Simulation summary

Within DFT-HSE06, a nitrogen atom occupying an oxygen lattice site next to a chlorine atom occupying an oxygen lattice site in α-Al2O3 (#167) (remark: Cl_O–N_O(+4) may not be converged; the host may rearrange around Cl_O–N_O(+4); shallow levels aren't counted) is found to have a most positive stable net charge of 4 e.

Within DFT-HSE06, a carbon atom occupying a nitrogen lattice site next to a carbon atom occupying a nitrogen lattice site in beta-Si3N4 (remark: shallow levels aren't counted) is found to have a most positive stable net charge of 0 e and a lowest stable net charge of -2 e.